formula  space group  system  functional  result
TaCo2Al  Fm-3m  bismuth at the tantalum position (BiTa), 1 in every 8 substituted  PBEsol  density of states within about 0.4 eV of the Fermi level 0.675 states/eV per atom; spin polarisation near the Fermi level -12.70 %; net spin moment of the cell 13.31 μB; largest spin moment on one atom 0.944 μB
Mg4Pd3In  P4/mmm  -  LDA  density of states within about 0.4 eV of the Fermi level 0.334 states/eV per atom
SrCa2Zn2  P4/mbm  cadmium at the calcium position (CdCa), x_Cd = 12.5%  r2SCAN  density of states within about 0.4 eV of the Fermi level 0.699 states/eV per atom
Rh2NiZn4  I4/mmm  -  vdW-DF2  density of states within about 0.4 eV of the Fermi level 0.250 states/eV per atom
Ni2AuSn4  C2/m  -  PBEsol  density of states within about 0.4 eV of the Fermi level 0.378 states/eV per atom
Co2AlSi2  P-3m1  magnesium at the silicon position (MgSi), x_Mg = 25%  r2SCAN  density of states within about 0.4 eV of the Fermi level 0.619 states/eV per atom
rhombohedral MoB2  -  tin at the molybdenum position (SnMo), 1 in every 8 substituted  PBEsol  density of states within about 0.4 eV of the Fermi level 0.254 states/eV per atom
Nb2MoVS8  P-6m2  P substituting for S (site 2 of 4), 1 in 24  r²SCAN+D3(BJ)-ATM  density of states within about 0.4 eV of the Fermi level 0.348 states/eV per atom; spin polarisation near the Fermi level -30.97 %; largest spin moment on one atom 1.024 μB
TiPd4  I4/m  neutral titanium on the palladium site (TiPd), supercell of 30 atoms  r2SCAN  density of states within about 0.4 eV of the Fermi level 0.768 states/eV per atom
Y4As3Sb  Cmmm  germanium at the antimony position (GeSb), 1 in every 4 substituted  mBEEF  density of states within about 0.4 eV of the Fermi level 0.178 states/eV per atom
Ti2RuAu  P4/mmm  zirconium at the titanium position (ZrTi), 1 in every 16 substituted  HISS  density of states within about 0.4 eV of the Fermi level 0.506 states/eV per atom
CaZn2GaAl  I-4m2  -  r2SCAN  density of states within about 0.4 eV of the Fermi level 0.325 states/eV per atom
Pd2CuIn  P4/mmm  neutral copper on the palladium site (CuPd), supercell of 32 atoms  HSE06  density of states within about 0.4 eV of the Fermi level 0.218 states/eV per atom
NbW3  P42/mmc  tin at the niobium position (SnNb), 1 in every 8 substituted  PBEsol  density of states within about 0.4 eV of the Fermi level 0.590 states/eV per atom
Mg2RhGa  P63/mmc  neutral Rh interstitial, 32-atom cell  vdW-DF-cx  density of states within about 0.4 eV of the Fermi level 0.423 states/eV per atom
Ta3W4N7  P-6m2  carbon at the nitrogen position (CN) (site 4 of 4), x_C = 14.3%  PBEsol  density of states within about 0.4 eV of the Fermi level 0.322 states/eV per atom